Simulation summary

r²SCAN+rVV10 on r²SCAN geometries run on bare Cu(111), one impact of a neutral 5 eV Cl atom, incident along the normal, on a line that passes 0.71 Å from Cu at the top and 1.90 Å from Cu at the top, slab at 0 K (remark: not checked against measurements; one trajectory, not a mean) finished: ΔE_final of the relaxed Cl-holding slab and everything that left it, at rest, relative to the untouched slab plus free Cl = -3.51 eV
HSE06 run on monoclinic ZrO2, interstitial oxygen complexed with hafnium substituting for zirconium, charge +1, spin 1/2, about C1 symmetry, nucleus: Hf with 8 O at 2.04 to 2.81 Å, part of the defect, 2.81 Å from the atom with the most spin (remark: this charge is never the stable one; the isotropic part lacks core polarization) finished: smallest-magnitude principal value of the ¹⁷⁷Hf hyperfine tensor = 2.67 MHz, ¹⁷⁷Hf principal hyperfine coupling constant (middle by magnitude) = 3.50 MHz, principal component of A(¹⁷⁷Hf) with the largest absolute value = 9.05 MHz
r²SCAN+rVV10 run on uncovered Al(111) surface, reaction WF5* → WF4* + F* (further dissociation; following WF6 → WF5* + F*; the grafted W is bonded to four Al of the surface), slab model with a 1.10 nm² lateral cell (remark: not checked against measurements; the initial surface has a lower form; the starting surface has a lower form) finished: reaction energy ΔE = -0.42 eV
r2SCAN run on In-Ga-Zn oxide (amorphous, 1:1:2 metal atomic ratio), O atom (bonded to 1 In, 1 Ga and 1 Zn; 2.69 Å from the defect) at interstitial H (charge +1; as a hydroxyl; nearest metals Zn at 2.5 Å, Zn at 2.5 Å, In at 2.7 Å, In at 2.7 Å and In at 2.7 Å) (remark: not checked against measurements; a learned potential made the glass; includes a lasting rearrangement of the glass; without the cell's charged background, about 0.2 eV higher per unit of positive charge; with the core hole its sign may differ) finished: initial-state O 1s core-level binding energy shift relative to the O average in the defect-free film = -0.70 eV, initial-state ΔBE(O 1s) vs. the same atom without the defect = 0.00 eV
r²SCAN+rVV10 on r²SCAN geometries run on originally bare β-Si3N4(10-10) where 2 N were replaced by 3 O at 0.8 per nm², recoil ejection of SiO from the surface, outward-normal kick to the whole SiO group incl. shared ligands, 3 Si-N and 1 O-Si bonds to the surface, Si 1.21 Å below the highest atom, 1.32 nm² cell, 0 K (remark: not checked against measurements) finished: frozen-fragment dissociation energy for loss of neutral SiO = 12.23 eV
BEEF-vdW on rev-vdW-DF2 geometries run on adsorbate-free GaN(10-10), ordered monolayer of the thiol C6H5F9S (R-SH → RS* + H*, R = 1H,1H,2H,2H-perfluorohexyl, H* on a surface anion) (remark: this kind of calculation missed its lab check) finished: surface coverage that minimizes the energy per molecule (out of 2.03, 2.43 and 3.04) = 3.04 molecules/nm²
transition-state theory on r²SCAN+rVV10 run on single Pt adatom on 1.5%-biaxially-tensile-strained graphene (remark: this method missed its lab check on barriers) finished: adatom hop rate per path along the easy diffusion direction at 25 °C = 2.2e+09 s⁻¹, adatom hop rate per path along the easy diffusion direction at 100 °C = 8.7e+09 s⁻¹, adatom hop rate per path along the easy diffusion direction at 250 °C = 4.2e+10 s⁻¹, adatom hop rate per path along the easy diffusion direction at 400 °C = 9.9e+10 s⁻¹
r2SCAN run on I-doped InGaZnO4 (R3m, 6.25% of O sites substituted, 3.1×10²¹ cm⁻³), Ga and Zn on distinct layers, neutral supercell dopants, site coordinated by 1 Ga + 3 Zn, host r2SCAN lattice constants, SOC neglected (remark: not checked against measurements; the structure may be peculiar to so small a cell; its carriers are neither clearly free nor bound; the valence band edge is ill-defined) finished: change in energy with doping of the lowest level arising from valence band edge splitting = -0.525 eV, spectral weight (SW) of the lowest of the levels split from the top of the valence band = 20 %, energy of the second-lowest VBM-derived level in the doped crystal relative to the undoped VBM = 0.074 eV, SW of the 2nd-lowest VBM sublevel = 34 %